harmonic transition-state theory on RPBE//rev-vdW-DF2 run on the reaction Si2H6* → 2 SiH3* on Co/Si-terminated CoSi(100) precovered with 3.4 CH2CHCH2 per nm², 1.17 nm² cell (remark: the layer rearranges into a higher form than its reference, and a lower one may exist; an adsorbed state may be short-lived; it may split as it lands; only an estimate, as no saddle converged) finished: log10 of the forward rate constant in s⁻¹ (200 °C) = 0.9, log10 of the forward rate constant in s⁻¹ (300 °C) = 2.9, log10 of the forward rate constant in s⁻¹ (400 °C) = 4.4
harmonic transition-state theory on RPBE//rev-vdW-DF2 run on elementary step CH3C(O)2CHC(CH3)O* + * → CH3C(O)2CHC(CH2)O* + H* on Ir(100) finished: log10 of the forward rate constant in s⁻¹ (200 °C) = 9.6, log10 of the forward rate constant in s⁻¹ (300 °C) = 10.2, log10 of the forward rate constant in s⁻¹ (400 °C) = 10.6, log10 of the backward rate constant in s⁻¹ (300 °C, per site at unit coverages) = 4.0
harmonic transition-state theory on r2SCAN+rVV10//rev-vdW-DF2 run on the reaction Ru(C6H6)(chd)* + O* → Ru(cyclo[CCHCHCHCHCH])(chd)* + OH* on Ru(10-11), chd: 1,3-cyclohexadiene (remark: the same calculation in rev-vdW-DF2 missed its lab check on barriers) finished: log10 of the forward rate constant in s⁻¹ (200 °C, per site at unit coverages) = -0.2, log10 of the forward rate constant in s⁻¹ (300 °C, per site at unit coverages) = 2.1, log10 of the forward rate constant in s⁻¹ (400 °C, per site at unit coverages) = 3.8
harmonic transition-state theory on RPBE//rev-vdW-DF2 run on *RhCl(CO)2 → *Rh(CO)2 + *Cl on Rh(211) predosed with silicon to 3.7 atoms nm⁻², supercell area of 1.07 nm² (remark: a bond is so stretched that an adsorbate may be little more than its pieces; a ligand is bound by another atom than usual; an adsorbed state may be short-lived; it may split as it lands; no saddle, as the path falls straight to the products; may be too fast, as any rise to the separated fragments isn't counted) finished: log10 of the forward rate constant in s⁻¹ (200 °C) = 11.4, log10 of the forward rate constant in s⁻¹ (300 °C) = 11.5, log10 of the forward rate constant in s⁻¹ (400 °C) = 11.5